First-principles data

crystal, space group, case, method, remark, result
Te-site-doped 2H-MoTe2 (P63/mmc) with an atomic ratio P/(Te + P) of 1% (2.6×10²⁰ cm⁻³), -, "layered bulk crystal, periodically repeated neutral dopants, lattice parameters fixed at the undoped r2SCAN+rVV10 values", r2SCAN+rVV10, not checked against measurements, "mean normal strain (εxx + εyy + εzz)/3 on freeing the cell -0.092 %; lattice strain Δc/c₀ at zero stress -0.197 %; strain normal to the c axis if the cell were allowed to relax -0.039 %; ratio of linear lattice strain to dopant concentration, ε/N -3.53 Å3; calculated change in Eg due only to the lattice strain from the dopants -0.009 eV"
triclinic Ge4SeS3, P-1, "silver interstitial (Ag_i), ordered compound, μi set to the pure elements", r2SCAN+rVV10 with HSE06 band edges, a lower state may be missing; not checked against measurements, defect formation energy with EF halfway between the VBM and CBM 1.27 eV; favoured charge state with the Fermi energy at the middle of the band gap 1 e
a-In-Ga-O (cation ratio In:Ga = 1:5), -, "O atom (bonded to 3 Ga; 2.47 Å from the defect) at interstitial H (charge -1; as H on metal; nearest metals Ga at 1.5 Å, Ga at 2.3 Å, Ga at 2.9 Å, Ga at 3.3 Å and In at 3.4 Å)", LAK on r2SCAN geometries, such values missed their lab check; a learned potential made the glass; usually not the lowest form at this charge, oxygen-17 quadrupolar coupling C_Q 5.23 MHz
4H-silicon carbide, -, "arsenic interstitial (As_i), 4H phase, 1 × 10^20 cm^-3 of defects with charge +5, ignoring scattering by free carriers, mean over crystal directions", PBEsol (partly with r2SCAN force constants) + T-matrix and Boltzmann transport, "the same calculation in r2SCAN missed its lab check on dopants that give free carriers; the defect's scattering is probably a little low; from a small supercell, whose images affect the defect strongly", relative reduction in κph (300 K) 63 %; defect-induced thermal resistivity at 300 K 4.0 m K/kW